Calculated properties

| crystal | symmetry | system | method | remark | result |
|---|---|---|---|---|---|
| amorphous Ru36W54N10 | - | melt-quenched | LDA on PBEsol geometries | a learned potential made the glass | DOS(E_F) 0.73 states/(eV atom) |
| hafnium mononitride | Fm-3m | freestanding (110) thin film (t = 1.12 nm), 7-atomic-layer-thick film | PBEsol on rescaled r2SCAN geometries | - | Fermi-level DOS per atom 0.364 states/(eV atom) |
| Re | P63/mmc | free-standing 1.12 nm thick (0001) film, 5 atomic layers | r2SCAN | - | Fermi-level DOS per atom 0.762 states/(eV atom) |
| aluminum | Fm-3m | randomly distributed substitutional Ar on Al sites, defect-to-lattice-site ratio 2.9:100 | r2SCAN on PBEsol geometries | many defects may have changed form on relaxing | Fermi-level DOS per atom 0.39 states/(eV atom) |
| diplatinum silicide | I4/mmm | freestanding (112) thin film (t = 0.41 nm), 2-atomic-layer-thick film | r2SCAN | - | Fermi-level DOS per atom 0.439 states/(eV atom) |
| molybdenum | Im-3m | randomly distributed substitutional F on Mo sites, defect-to-lattice-site ratio 6.0:100 | PBEsol | many defects may have changed form on relaxing | Fermi-level DOS per atom 0.63 states/(eV atom) |
| scandium trialuminide | Pm-3m | randomly distributed substitutional P on Al sites, c = 12.0/100 per lattice site, or 16% relative to Al sites only | PBEsol | - | Fermi-level DOS per atom 0.40 states/(eV atom) |
| palladium monosilicide | Pnma | freestanding (010) thin film (t = 1.21 nm), 7-atomic-layer-thick film | PBEsol + non-self-consistent spin-orbit coupling on rescaled r2SCAN geometries | - | Fermi-level DOS per atom 0.354 states/(eV atom) |
| tantalum disilicide | P6222 | suspended 0.59 nm diameter [2-1-10]-oriented nanowire, wire stoichiometry Ta3Si6, 9 atoms in the 1D unit cell | PBEsol + non-self-consistent spin-orbit coupling on rescaled r2SCAN geometries | partly reconstructed from the ideal cut | Fermi-level DOS per atom 0.163 states/(eV atom) |
| CoSi2 | Fm-3m | randomly placed Ar atoms on Co sites, 2.9 per 100 lattice sites, or 9% of the Co sites | LDA on PBEsol geometries | many defects may have changed form on relaxing | Fermi-level DOS per atom 0.27 states/(eV atom) |
| Al2Sc | Fd-3m | randomly distributed Al vacancies, c = 5.9/100 per lattice site, or 9% relative to Al sites only | r2SCAN on PBEsol geometries | - | Fermi-level DOS per atom 0.70 states/(eV atom) |
| OsSi | Pm-3m | free-standing 1.52 nm diameter [100] nanowire, 42 atoms per repeat, as Os21Si21 | PBEsol + non-self-consistent spin-orbit coupling on rescaled r2SCAN geometries | - | Fermi-level DOS per atom 0.457 states/(eV atom) |